Computed values

r²SCAN ΔSCF on r²SCAN+rVV10 geometries run on α-cristobalite SiO2(101) surface with 4.9 single silanol groups per nm², O atom (in C3H9O3Si; bonded to H and O; accepting an H bond from O, donating an H bond to O) of the adsorbed product of the step O-SiMe3* + O3 → O-SiMe2(CH2-OOOH)* (earlier: SiMe3(NMe2) binds at O-H and loses NMe2 as HNMe2), coverage = 0.61/nm2 (remark: its lab check passed, but had no case like this; the product may have lower forms) finished: ΔBE_initial(O 1s) vs. substrate peak = 1.93 eV
r²SCAN ΔSCF on r²SCAN+rVV10 geometries run on β-Si3N4 (0001) with surface densities of 6.0 nm⁻² for NH2 and 6.0 nm⁻² for NH, O atom (in O2; bonded to O, and to Si of the surface; accepting an H bond from N) of reacted O3 (split into O2 (on Si) and H2NO (with NH2 from the slab, with no bond to the surface)), coverage = 0.67/nm2 (remark: not checked against measurements; other products may be lower) finished: O 1s BE shift due to initial-state effects (reference: O attached to one O in an isolated O3 molecule) = -2.66 eV
PBEsol ΔSCF on HSE06 geometries run on non-crystalline HfO2 layer over a non-crystalline SiO2 underlayer, O atom (bonded to 1 Si at 1.64 Å and 2 Hf at 2.15 to 2.28 Å; 2.3 Å from the defect's centre; 1.2 Å into the amorphous HfO2 from the interface) at an O vacancy (charge +1; spin moment 1 μB; 2.7 Å into the amorphous HfO2 from the interface) in a stack (remark: atoms' shifts narrowly missed their lab check; one small model of the interface; includes a wider rearrangement of the stack) finished: initial-state component of the O 1s CLS vs. the same atom in the defect-free cell = 0.90 eV, core-hole screening contribution to the O 1s shift with respect to the same atom in the absence of the defect = -0.20 eV
PBEsol ΔSCF on HSE06 geometries run on SiO2 on (001) silicon (model 3), O atom (bonded to 2 Si at 1.62 to 1.64 Å with an angle of 132°; 5.3 Å from the defect's centre; 1.6 Å into the amorphous SiO2 from the interface) at a regular Si-Si bond with added F (charge 0; spin moment 1 μB; 0.5 Å into the Si from the interface) in a stack (remark: atoms' shifts narrowly missed their lab check; one small model of the interface; the passivant doesn't stay bonded at the defect; the named bond stays whole, and another breaks) finished: initial-state component of the O 1s binding-energy shift, referenced to the average peak position inside the pristine a-SiO2 = -0.11 eV, final-state contribution to the O 1s core-level shift relative to the mean line inside defect-free amorphous SiO2 = -0.76 eV